First-principles data

Task: estimate the GGA-PBEsol result for CsKSe in P4/nmm, tetragonal.
Answer: cell volume per atom 38 Å³ per atom

Q: What does GGA-PBEsol give for V$_4$InGa in C2/m, monoclinic?
A: The wavenumber of the lowest-lying optical phonon at the Brillouin zone centre (negative if imaginary) is 122.1 cm⁻¹.

Task: estimate the r²SCAN result for Sr$_2$Au$_4$ZnAgAl$_4$ in C2/m, monoclinic.
Answer: density of states N(E) averaged over approximately E$_F$ ± 0.4 eV 0.295 states/eV per atom, highest zone-center phonon frequency of the computed cell 299.7 cm⁻¹ and energy of mixing ΔE$_{mix}$ (reference states: SrAu$_2$AgAl$_2$ and SrAu$_2$ZnAl$_2$, both in space group P$\bar{3}$m1) -4.567 meV/atom

Q: What does r²SCAN+rVV10 give for Zr$_5$Co in P4/mmm, tetragonal (+4.5% shear strain between [100] and [001])?
A: The density of states N(E) averaged over approximately E$_F$ ± 0.2 eV is 1.048 states/eV per atom, the E$_{strained}$ − E$_{unstrained}$ is 6.308 meV/atom and the shear stress component is 2.169 GPa.